First-principles data

r2SCAN+U run on tetragonal FeCs3O4 (P-42m) finished: net magnetic moment = 0.00 μB per atom
r2SCAN+U run on monoclinic HfCrRbF7 (C2/m) finished: volume = 15.0 Å³ per atom
HSE06 run on Na2W3Mo3Se6 (P-6) finished: calculated least direct gap = 0.66 eV
r2SCAN+U run on AgMoF8 (P63) finished: largest atomic moment = 0.37 μB, magnetisation = 0.00 T, lead of parallel spins over the best other order = -48 meV per magnetic atom
r2SCAN run on VCr2C2 (Cmcm) finished: formation energy = -0.17 eV per atom
r2SCAN+U run on Li4V3O7 (P1) finished: calculated least direct gap = 0.83 eV
PBE run on stannite SnCdCu2Se4 (I-42m) finished: net magnetic moment = 0.00 μB per atom
HSE06 run on cubic CuLiNaSb (F-43m) finished: volume = 18.0 Å³ per atom